Computed values

amorphous In-Ga-Zn oxide (In:Ga:Zn = 3:1:2), O atom (bonded to 1 In, 1 Ga and 1 Zn; 2.91 Å from the defect) at an O vacancy holding one H (charge +1; as H on metal; the missing O was bonded to 3 In and 1 Zn; nearest metals Zn at 2.0 Å, In at 2.2 Å, In at 2.5 Å, In at 2.5 Å and In at 3.6 Å) by HSE06 on r2SCAN geometries (remark: such values missed their lab check; a learned potential made the glass) => ¹⁷O QCC (C_Q) -3.42 MHz
low-density amorphous InGaZnO₄ (5.24 g/cm³), O atom (bonded to 2 Ga and 1 Zn; 3.71 Å from the defect) at interstitial H (charge +1; as a hydroxyl; nearest metals Ga at 2.5 Å, Zn at 2.5 Å, Zn at 2.9 Å, In at 3.1 Å and In at 3.4 Å) by LAK on r2SCAN geometries (remark: such values missed their lab check; a learned potential made the glass) => ¹⁷O QCC (C_Q) 3.43 MHz
amorphous In-Ga-Zn oxide (In:Ga:Zn = 10:1:1), O atom (bonded to 4 In; 3.57 Å from the defect) at an O vacancy holding one H (charge +1; as H on metal; the missing O was bonded to 3 In; nearest metals In at 2.1 Å, In at 2.3 Å, In at 2.4 Å, In at 2.9 Å and Zn at 3.2 Å) by HSE06 on r2SCAN geometries (remark: such values missed their lab check; a learned potential made the glass) => ¹⁷O QCC (C_Q) 1.51 MHz
amorphous In-Zn oxide (In:Zn = 5:1), O atom (bonded to 3 In and 1 Zn; 3.60 Å from the defect) at interstitial H (charge +1; as a hydroxyl; nearest metals Zn at 2.6 Å, In at 2.7 Å, Zn at 2.8 Å, In at 2.9 Å and In at 3.2 Å) by LAK on r2SCAN geometries (remark: such values missed their lab check; a learned potential made the glass) => ¹⁷O QCC (C_Q) 3.19 MHz
amorphous mixed oxide of indium, gallium and zinc in the atomic proportions 1:1:2, O atom (neighbours Zn at 1.84 Å (which has 4 O), Zn at 1.98 Å (4 O), Zn at 2.03 Å (4 O), In at 2.24 Å (5 O); 2.6 Å from the defect) at an O vacancy holding two H (charge 0; as two H on metals; the missing O was bonded to 2 In and 2 Zn; nearest metals Zn at 2.1 Å, Zn at 2.2 Å, In at 2.2 Å, In at 2.5 Å and Zn at 3.5 Å) by LAK on r2SCAN geometries (remark: such values missed their lab check; a learned potential made the glass) => ¹⁷O QCC (C_Q) 2.37 MHz, quadrupole asymmetry parameter η 0.85
a-GaZnO (Ga:Zn = 1:1), O atom (bonded to 1 Ga and 2 Zn; 2.80 Å from the defect) at an O vacancy holding one H (charge +1; as H on metal; the missing O was bonded to 2 Ga and 2 Zn; nearest metals Zn at 1.6 Å, Zn at 1.9 Å, Ga at 3.1 Å, Zn at 3.1 Å and Ga at 3.2 Å) by DFT-r2SCAN (remark: such values missed their lab check; a learned potential made the glass; includes a lasting rearrangement of the glass) => ¹⁷O QCC (C_Q) 5.66 MHz, quadrupole asymmetry parameter η 0.08
amorphous mixed oxide of indium, gallium and zinc in the atomic proportions 4:1:1, O atom (bonded to 3 In and 1 Ga; 2.73 Å from the defect) at an O vacancy holding two H (charge 0; as two H on metals; the missing O was bonded to 2 In, 1 Ga and 1 Zn; nearest metals Ga at 2.0 Å, In at 2.4 Å, Zn at 2.4 Å, In at 2.5 Å and In at 3.2 Å) by DFT-r2SCAN (remark: such values missed their lab check; a learned potential made the glass) => ¹⁷O QCC (C_Q) -1.84 MHz, quadrupole asymmetry parameter η 0.44
amorphous In-Ga oxide (In:Ga = 2:1), O atom (bonded to 2 In and 1 Ga; 3.77 Å from the defect) at an O vacancy holding one H (charge +1; as H on metal; the missing O was bonded to 2 In and 1 Ga; nearest metals Ga at 1.9 Å, In at 2.0 Å, In at 2.1 Å, Ga at 3.4 Å and In at 3.6 Å) by DFT-r2SCAN (remark: such values missed their lab check; a learned potential made the glass) => ¹⁷O QCC (C_Q) 5.67 MHz, quadrupole asymmetry parameter η 0.71
amorphous mixed oxide of indium, gallium and zinc in the atomic proportions 4:2:3, O atom (neighbours Ga at 1.83 Å (which has 4 O), Ga at 1.93 Å (4 O), In at 2.20 Å (5 O); 3.68 Å from the defect) at interstitial H (charge -1; as H on metal; nearest metals Ga at 1.8 Å, In at 1.8 Å, Zn at 2.5 Å, In at 2.8 Å and Ga at 2.8 Å) by LAK on r2SCAN geometries (remark: such values missed their lab check; a learned potential made the glass; usually not the lowest form at this charge) => ¹⁷O QCC (C_Q) 4.79 MHz, quadrupole asymmetry parameter η 0.39
amorphous In-Ga oxide (In:Ga = 1:1), O atom (bonded to 2 In and 1 Ga; 3.60 Å from the defect) at an O vacancy (charge +2; the missing O was bonded to 1 In and 2 Ga; nearest metals Ga at 2.3 Å, Ga at 2.3 Å, Ga at 2.6 Å, Ga at 2.8 Å and In at 3.1 Å) by DFT-r2SCAN (remark: such values missed their lab check; a learned potential made the glass) => ¹⁷O QCC (C_Q) 6.03 MHz, quadrupole asymmetry parameter η 0.41
amorphous mixed oxide of indium, gallium and zinc in the atomic proportions 1:3:2, O atom (bonded to 2 Ga and 1 Zn at 1.87 to 1.98 Å), defect-free, quenched sample 3 by HSE06 on r2SCAN geometries (remark: such values missed their lab check; a learned potential made the glass) => ¹⁷O QCC (C_Q) 6.35 MHz
amorphous Ga-Zn oxide (Ga:Zn = 5:1), O atom (bonded to 3 Ga; 2.54 Å from the defect) at an O vacancy holding one H (charge -1; as H on metal; the missing O was bonded to 2 Ga and 1 Zn; nearest metals Ga at 1.2 Å, Ga at 1.8 Å, Zn at 2.5 Å, Ga at 3.3 Å and Ga at 3.3 Å) by LAK on r2SCAN geometries (remark: such values missed their lab check; a learned potential made the glass; metals trap two of the electrons, and in HSE06 such forms are almost never as stable as charge +1) => ¹⁷O QCC (C_Q) 5.38 MHz